Simulation summary

crystal & symmetry & system & method & remark & result \\
\hline
SiO$_2$(101) surface (α-cristobalite) bearing 4.9 OH/nm² as single silanols & - & reaction O-Fe(C5H5)* + O3 → O-Fe(C5H5O3)* (oxidant's insertion; following O-H* + FeCp2 → O-Fe(C5H5)* + CpH; the grafted Fe is bonded to one O and one OH of the surface), 1.63 nm² cell & r²SCAN+rVV10 & - & distance between C and O at the transition state, the shorter of two bonds the reaction forms 1.46 angstrom; TS bond distance C-O, longer of the two bonds formed in the reaction 2.12 angstrom; lower bound on the imaginary mode frequency at the first-order saddle point 332 cm^-1 \\
zincblende indium(III) phosphide & No. 216 & Ga substituting for P ($\mathrm{Ga_{P}}$), in its lowest form at each charge & HSE06 & the spin is unsure & acceptor ionization energy (0/1−) 0.79 eV; rate of change with pressure of E$_T$ − E$_V$ for the (0/-1) level -2 meV/GPa; pressure coefficient of E$_C$ − ε(0/-1) 91 meV/GPa \\